Calculated properties

crystal & space group & case & theory & remark & result \\
\hline
K2Na5F & P-3m1 & - & r²SCAN & - & volumetric mass density 1.21 g/cm³; cohesive energy E_c 1.68 eV per atom; D(E_F) 0.399 per eV per atom \\
Cs4Hg3Cd3Te6S2 & C2 & temperature: 300 & Boltzmann equation in r2SCAN & - & r2SCAN BTE mode-averaged phonon linewidth normalized by frequency at 300 K 8.90 % \\
BaLaN4 & C2 & - & r²SCAN & - & mean atomic volume 16.3 A^3/atom \\
NbSi2P4 & R3m & - & r2SCAN+D4 & the magnetic order is undecided & net magnetic moment μ 0.09 μB/atom \\
TmCuMgS3 & R3m & - & r2SCAN+rVV10 & - & E_form -1.61 eV per atom \\
Rh3Cu2Al5 & R-3m & - & r²SCAN & - & volumetric mass density 7.20 g/cm³; E_compound − E_competing phases 69 meV atom⁻¹; cohesive energy E_c 4.97 eV per atom; D(E_F) 0.32 per eV per atom \\
NbMo2Al & P42/mmc & - & r²SCAN & - & ⟨ε_2^inter⟩ (λ = 800–2500 nm) 59.6; average 700–1350 nm optical absorption per particle volume for a small spherical nanoparticle in water 3.5 μm² per μm³; average 400–700 nm optical absorption per particle volume for a small spherical nanoparticle in water 9.2 μm² per μm³ \\
Li6TaTe3SeI3 & R3 & - & HSE06 & - & calculated E_gap 2.80 eV \\